Simulation summary

1. rock-salt PbTe (Fm-3m), (001) surface, 12.9 Å film: GGA-PBE VBM depth below vacuum 4.51 eV [measured: PbTe (Fm-3m): ionisation energy 4.9 eV (photoemission threshold)]
2. α-quartz GeO2, (0001)-oriented surface, 7.6 Å film: r²SCAN VBM depth below vacuum 8.65 eV
3. α-Al2O3 (R-3c, rhombohedral), (0001)-oriented surface, 6.5 Å film: WC VBM depth below vacuum 7.23 eV
4. α-TiCl3 (R-3, rhombohedral), 2D slab, 2 layers: r2SCAN+rVV10 VBM depth below vacuum 5.57 eV
5. Ga2AlN3 (P3m1, trigonal), (11-20)-oriented surface, 9.5 Å film: DFT-LDA VBM depth below vacuum 6.02 eV
6. MoAsF (R3m, rhombohedral), 2D slab, 2 layers: PBE+D3(BJ) (remark: doubtful) VBM depth below vacuum 5.73 eV
7. zinc blende CdO, (110)-oriented surface, 10.8 Å film: r²SCAN VBM depth below vacuum 5.84 eV
8. GaAlO3 (Pmn21, orthorhombic), (100)-oriented surface, 6.1 Å film: GGA-PBE (remark: doubtful: the cells may differ in a second way, such as a distortion that only some of them made, so their differences needn't come from the stated change) VBM depth below vacuum 6.89 eV
9. In3GaAlP5 (R3m, rhombohedral), (11-20)-oriented surface, 4.0 Å film: r²SCAN VBM depth below vacuum 5.83 eV
10. ZrTiO4 (P2/c, monoclinic), (001)-oriented surface, 5.1 Å film: r²SCAN VBM depth below vacuum 6.41 eV
11. HfSSe (P3m1), sheet, 2 layers: PBE+D3(BJ) VBM depth below vacuum 5.70 eV
12. CaI2 (Pnnm, orthorhombic), (001)-oriented surface, 6.8 Å film: r²SCAN VBM depth below vacuum 6.10 eV
13. ferroelectric LiNbO3 (R3c), (11-20) surface, 7.8 Å film: GGA-PBE VBM depth below vacuum 7.19 eV
14. FeAlF5 (Immm, orthorhombic), (100)-oriented surface, 9.0 Å film: GGA-PBEsol VBM depth below vacuum 4.35 eV
15. ScAlO3 (C2/m, monoclinic), (100)-oriented surface, 18.5 Å film: GGA-PBEsol VBM depth below vacuum 6.47 eV
16. LiAgF2 (I-42d, tetragonal), (110)-oriented surface, 9.2 Å film: GGA-PBE VBM depth below vacuum 6.23 eV